Simulation summary

Crystal & Space group & Case & Method & Result \\
\hline
Hf2Zr3CN4 & R-3m & - & DFT-PBEsol & calculated VBM–CBM gap 0.00 eV \\
trigonal Ga2SSe & P3m1, No. 156 & at 4.5 GPa & r²SCAN+rVV10 & volume per atom 20.8 Å^3/atom \\